Compound  Symmetry  Case  Theory  Remark  Result
α-Al2O3  R-3c  Zn on Al's site next to interstitial H, charge +1, spin 1/2, about C1 symmetry, nucleus: Al with 6 O at 1.84 to 1.95 Å, 1.93 Å from the atom with the most spin  DD-PBE0 on HSE06 geometries  the sign means little, as η is near 1  ²⁷Al C$_{Q}$ 3.91 MHz
w-AlN  -  Zr–Ti complex (Zr$_{\mathrm{Al}}$–Ti$_{\mathrm{Al}}$), charge -1, spin 1/2, about Cs symmetry, nucleus: Al with 4 N at 1.85 to 1.91 Å, 4.08 Å from the atom with the most spin, mean of 2 alike  PBEsol on HSE06 geometries  the ground state is unsure  ²⁷Al C$_{Q}$ -2.35 MHz; ∫(ρ↑ − ρ↓) dV over the atom's Voronoi cell 0.024 electrons